- Sn2Co4CaSb10 (P1, no. 1): r2SCAN+rVV10 shear modulus 62 GPa, Young's modulus 153 GPa
- Cd2RuSb (P42/mnm, no. 136): hybrid DFT (HSE06) calculated band gap 0.0 eV